MgPd2 (Pnma) was studied in r2SCAN+rVV10, where its ρ_calc equals 8.69 g/cc, its formation energy with respect to competing phases equals -11 meV/atom, its energy of cohesion equals 4.14 eV atom⁻¹ and its density of states at the Fermi level equals 0.20 per eV per atom.
Sr(ClO3)2 (Fdd2) was studied in r2SCAN+rVV10, where its ρ_calc equals 3.19 g/cc, its formation energy with respect to competing phases equals 97 meV/atom and its energy of cohesion equals 3.33 eV atom⁻¹. In experiments on it, the density is 3.152 g/cm³ (293 K).
Within r2SCAN+rVV10, LiTl2ScCl6 (R-3) is found to have a ρ_calc of 4.57 g/cc, a formation energy with respect to competing phases of -10 meV/atom and an energy of cohesion of 3.80 eV atom⁻¹. Experiment gives LiTl2ScCl6 (phase not stated) a density of 4.43 g/cm³ (single crystal, undoped).
Pt2OsS6 (C2/m) was studied in r²SCAN, where its ρ_calc equals 8.11 g/cc, its formation energy with respect to competing phases equals 151 meV/atom, its energy of cohesion equals 4.45 eV atom⁻¹ and its density of states at the Fermi level equals 0.46 per eV per atom.
NbRh (Pmma) was studied in r²SCAN, where its ρ_calc equals 10.34 g/cc, its formation energy with respect to competing phases equals 25 meV/atom, its energy of cohesion equals 6.36 eV atom⁻¹ and its density of states at the Fermi level equals 0.93 per eV per atom.
Mg2RhSb (Fm-3m) was studied in r²SCAN, where its ρ_calc equals 6.19 g/cc and its density of states at the Fermi level equals 0.342 per eV per atom.
Within GGA-PBEsol, LaCdGa (P63mc) is found to have a ρ_calc of 7.26 g/cc and a density of states at the Fermi level of 0.11 per eV per atom.
Within r²SCAN, CsRaF3 (R3c) is found to have a ρ_calc of 5.22 g/cc, a formation energy with respect to competing phases of 71 meV/atom and an energy of cohesion of 4.47 eV atom⁻¹.
Ga3Si5P2 (R3m) was studied in r²SCAN, where its ρ_calc equals 3.33 g/cc, its energy of cohesion equals 4.01 eV atom⁻¹ and its density of states at the Fermi level equals 0.174 per eV per atom.
Within r²SCAN, NaBiSn2Te4 (C2/m) is found to have a ρ_calc of 6.17 g/cc, a formation energy with respect to competing phases of 7 meV/atom and an energy of cohesion of 2.82 eV atom⁻¹.
Within r2SCAN+rVV10, Sr3MgPt2 (P21/m) is found to have a ρ_calc of 6.92 g/cc, a formation energy with respect to competing phases of 26 meV/atom, an energy of cohesion of 4.01 eV atom⁻¹ and a density of states at the Fermi level of 0.31 per eV per atom.
Within r2SCAN+rVV10, Ba2ZnCl6 (I4/mmm) is found to have a ρ_calc of 4.01 g/cc and an energy of cohesion of 4.00 eV atom⁻¹.
KLi2CuF5 (Amm2) was studied in r²SCAN, where its ρ_calc equals 3.40 g/cc, its formation energy with respect to competing phases equals 78 meV/atom and its energy of cohesion equals 4.03 eV atom⁻¹.
CsIn4SbAs (I-4m2) (no spin) was studied in r²SCAN, where its ρ_calc equals 5.19 g/cc and its density of states at the Fermi level equals 0.352 per eV per atom.
Within r2SCAN+D4, SbS2F7 (P1) is found to have a ρ_calc of 3.10 g/cc.
Within r²SCAN, ZrPd2Ge2 (I4/mmm) is found to have a ρ_calc of 8.79 g/cc, an energy of cohesion of 4.91 eV atom⁻¹ and a density of states at the Fermi level of 0.481 per eV per atom.
NiNbTe5 (Cmcm) was studied in r2SCAN+rVV10, where its ρ_calc equals 7.04 g/cc, its formation energy with respect to competing phases equals -17 meV/atom, its energy of cohesion equals 3.83 eV atom⁻¹ and its density of states at the Fermi level equals 0.27 per eV per atom.
Within r2SCAN+rVV10, CsCaBr3 (Pnma) is found to have a ρ_calc of 3.81 g/cc, a formation energy with respect to competing phases of -16 meV/atom and an energy of cohesion of 3.74 eV atom⁻¹. Measurements on CsCaBr3 (Pm-3m) find a density of 3.72 g/cm³ (Eu2+-doped).
Within r²SCAN, ZrTi2AlH (P4/mmm) is found to have a ρ_calc of 4.82 g/cc, an energy of cohesion of 4.59 eV atom⁻¹ and a density of states at the Fermi level of 0.676 per eV per atom.
ThNF (R-3m) was studied in r²SCAN, where its ρ_calc equals 9.34 g/cc, its formation energy with respect to competing phases equals -121 meV/atom and its energy of cohesion equals 7.00 eV atom⁻¹.
Mg(ClO2)2 (P21/c) was studied in r2SCAN+rVV10, where its ρ_calc equals 2.75 g/cc, its formation energy with respect to competing phases equals 215 meV/atom and its energy of cohesion equals 3.04 eV atom⁻¹.
Within r²SCAN, SrZnO2 (Pnma) is found to have a ρ_calc of 5.59 g/cc and an energy of cohesion of 4.56 eV atom⁻¹.
Within r²SCAN, Be6NbO7(BO3) (P2) is found to have a ρ_calc of 3.29 g/cc, a formation energy with respect to competing phases of 54 meV/atom and an energy of cohesion of 6.41 eV atom⁻¹.
Within r²SCAN, Sc2(CN2)3 (C2/m) is found to have a ρ_calc of 2.31 g/cc and an energy of cohesion of 6.24 eV atom⁻¹.
Sm3Ga5HfO14 (P3) was studied in r²SCAN, where its ρ_calc equals 6.83 g/cc and its formation energy with respect to competing phases equals 50 meV/atom.
NaW2O6 (I4/mmm) was studied in r²SCAN, where its ρ_calc equals 7.26 g/cc, its energy of cohesion equals 6.12 eV atom⁻¹ and its density of states at the Fermi level equals 0.153 per eV per atom.
Within GGA-PBE, HfMoSi (F-43m) is found to have a ρ_calc of 8.59 g/cc, a formation energy with respect to competing phases of 1065 meV/atom, an energy of cohesion of 5.39 eV atom⁻¹ and a density of states at the Fermi level of 0.68 per eV per atom.
Within r²SCAN, Cs3AsO4 (I-42m) is found to have a ρ_calc of 4.57 g/cc, a formation energy with respect to competing phases of 67 meV/atom and an energy of cohesion of 3.83 eV atom⁻¹.
In3AlSe6 (Pm) was studied in r2SCAN+rVV10, where its ρ_calc equals 5.31 g/cc, its formation energy with respect to competing phases equals 13 meV/atom and its energy of cohesion equals 3.54 eV atom⁻¹.
Within r2SCAN+rVV10, Sc2BC2 (I4/mmm) is found to have a ρ_calc of 3.52 g/cc, a formation energy with respect to competing phases of -23 meV/atom, an energy of cohesion of 6.75 eV atom⁻¹ and a density of states at the Fermi level of 0.34 per eV per atom.
Ag2HgI4 (P-42m) was studied in r²SCAN, where its ρ_calc equals 5.70 g/cc, its formation energy with respect to competing phases equals -2 meV/atom and its energy of cohesion equals 1.94 eV atom⁻¹. When Ag2HgI4 (I-4) is measured, the density is 6.02 g/cm³.
LaMo2Si2B (P4/mmm) was studied in r²SCAN, where its ρ_calc equals 6.47 g/cc, its formation energy with respect to competing phases equals 68 meV/atom, its energy of cohesion equals 5.64 eV atom⁻¹ and its density of states at the Fermi level equals 0.44 per eV per atom.